Cl diffusion along the Σ7 (321)[-111] symmetric tilt grain boundary in bcc Mo
functional: r2SCAN meta-GGA
remark: this method missed its lab check
E_m of the Cl–vacancy complex on Mo sites, ∥ [-111]: 2.23 eV
E_m of the Cl–vacancy complex on Mo sites, ∥ [1-45]: 2.47 eV
Cl interstitial(cy) migration barrier along [-111]: 0.65 eV
Cl interstitial(cy) migration barrier along [1-45]: 3.15 eV